First-principles data

crystal & case & theory & ΔH(298 K) of reaction [eV] \\
\hline
reaction MoO2(acac)2(g) + 6 SiH4(g) → Mo(s) + 10/3 CH3CCH(g) + 6 SiO(g) + 37/3 H2(g) & acac: acetylacetonate & CCSD(T) with measured sublimation enthalpies & 11.42 \\